DFT results

the gas-phase addition WOCl4 + H2S → W(OH)(SH)Cl4 by ωB97X-D3(BJ) -> Hirshfeld charge of the tungsten atom in the product 0.58 e